PBEsol predicts that a neutral Cu-site vacancy in monoclinic Cu<sub>2</sub>SeSnTe<sub>3</sub>Zn (Cm, No. 8) (32-atom host supercell, chemical potentials taken from the elemental phases) has a formation energy of 0.34 eV.
PET-MAD-S 1.6+D3(BJ) (machine-learned potential) predicts that a neutral Se-site vacancy (site 2 of 3) in trigonal SSe<sub>3</sub>Zn<sub>4</sub> (P3m1, No. 156) (32-atom host supercell, chemical potentials taken from the elemental phases) has a formation energy of 3.96 eV.
r2SCAN+SOC predicts that neutral interstitial N in tetragonal Ag<sub>2</sub>La<sub>5</sub>Sb (I4/mcm, No. 140) (32-atom host supercell, chemical potentials taken from the elemental phases) (remark: doubtful: it includes the strain energy of another functional's geometry) has a formation energy of -2.95 eV.
r2SCAN+rVV10 predicts that a neutral La-site vacancy (site 2 of 2) in monoclinic CLa<sub>6</sub>O<sub>5</sub> (C2/m, No. 12) (36-atom host supercell, chemical potentials taken from the elemental phases) (remark: doubtful: it includes the strain energy of another functional's geometry) has a formation energy of 2.58 eV.
r2SCAN gives a neutral Sr-site vacancy in rhombohedral La<sub>3</sub>ScSe<sub>8</sub>Sr<sub>3</sub> (R-3m, No. 166) (30-atom host supercell, chemical potentials taken from the elemental phases) a formation energy of 2.32 eV.
MS-PBEl gives a neutral Cd vacancy (site 6 of 6) in Cd6S2Se3Te (P3m1) (48-atom cell, from the pure elements) (remark: doubtful: it includes the strain energy of another functional's geometry) a formation energy of 2.88 eV.
rVV10 predicts that a neutral Mo-on-W antisite in WMo2Se2Te4 (P-6m2) (36-atom cell, from the pure elements) has a formation energy of -0.45 eV.
HSE06 predicts that a neutral Bi vacancy (site 2 of 2) in Sc4AsBi3 (Cmmm) (32-atom cell, from the pure elements) (remark: doubtful: it includes the strain energy of another functional's geometry) has a formation energy of 2.77 eV.
HSE06 gives a neutral Cu interstitial in ScIn2S4 (Imma) (28-atom cell, from the pure elements) (remark: doubtful: it includes the strain energy of another functional's geometry) a formation energy of -0.24 eV.
r2SCAN+rVV10 predicts that a neutral P vacancy (3-fold site) in Sc2Ni12P7 (P-6) (42-atom cell, from the pure elements) has a formation energy of 1.96 eV.
r2SCAN+D3(BJ)+SOC predicts that a neutral Hf interstitial in BaHfAs2 (P63/mmc) (32-atom cell, from the pure elements) (remark: doubtful: it includes the strain energy of another functional's geometry) has a formation energy of 1.85 eV.
r2SCAN predicts that a neutral I-site vacancy (site 1 of 4) in monoclinic CdI<sub>3</sub> (C2, No. 5) (in the cadmium-rich limit, using a cell of 32 atoms) has a formation energy of 1.25 eV.
optB88-vdW predicts that a neutral N-site vacancy (site 2 of 3) in hexagonal Mo<sub>4</sub>N<sub>5</sub>W (P-6m2, No. 187) (40-atom host supercell, chemical potentials taken from the elemental phases) (remark: doubtful: it includes the strain energy of another functional's geometry) has a formation energy of 0.74 eV.
PBEsol gives neutral interstitial Ne in tetragonal Ag<sub>2</sub>AuIn (P4/mmm, No. 123) (32-atom host supercell, chemical potentials taken from the elemental phases) a formation energy of 3.95 eV.
r2SCAN gives a neutral P-site vacancy in rhombohedral CaIPSr (R3m, No. 160) (28-atom host supercell, chemical potentials taken from the elemental phases) a formation energy of 4.40 eV.
optB88-vdW predicts that a neutral As-site vacancy in tetragonal As<sub>2</sub>BiSr<sub>5</sub> (I4/mcm, No. 140) (32-atom host supercell, chemical potentials taken from the elemental phases) (remark: doubtful: it includes the strain energy of another functional's geometry) has a formation energy of 3.59 eV.